[transition-state theory on rev-vdW-DF2//r2SCAN+rVV10] a-SiO2 slab with 4.1 surface OH per nm², reaction O-H* + Hf(NMe2)4 → O-Hf(NMe2)3* + HNMe2 (Hf(NMe2)4 = tetrakis(dimethylamido)hafnium) at a full inhibitor layer of methanesulfonic acid (bound by MeSO3H + OH* → CH3SO3* + H2O; 3.4 per nm²), 1.45 nm² cell, gas at 10 Pa (remark: not checked against measurements; from a constrained structure, not a true saddle; one patch of a glass that a learned potential made; the slab has a lower form; with estimated vibrations): log₁₀ of the net reaction rate per surface site (s⁻¹) at 150 °C, side reactions ignored = -19.0, log₁₀ of the net reaction rate per surface site (s⁻¹) at 250 °C, side reactions ignored = -16.4, log₁₀ of the net reaction rate per surface site (s⁻¹) at 350 °C, side reactions ignored = -14.6